First-principles data

Within r2SCAN+rVV10, C10H8N2 (P21/c) (at 4.5 GPa) is found to have a calculated smallest direct gap of 2.958 eV.
AlP2N3 (P-3m1) was studied in r2SCAN+rVV10, where its volume equals 12.1 Å³ per atom.
Within DFT (r2SCAN), KAsHf2O6 (Amm2) (at 9 GPa) is found to have a calculated smallest direct gap of 4.339 eV.
Within hybrid DFT (HSE06), Ge4SO7 (R3) is found to have a calculated smallest direct gap of 1.401 eV.